| crystal | space group | case | measured | functional | result |
|---|---|---|---|---|---|
| Al4Se3S | P3m1, No. 156 | -1% uniaxial strain along [11-20] | - | PBE+D3(BJ) | average lateral strain 0.220 % |
| K2TaNbO6 | P4mm, No. 99 | - | KTa0.5Nb0.5O3 (alloy): band gap = 3.6 eV | GW (G0W0 from PBE) | calculated band-gap energy 2.68 eV |